LiAlI4 (lithium tetraiodoaluminate) (No. 109) / LDA (remark: doubtful) / hole mass (harmonic mean over directions): 1.740 m_e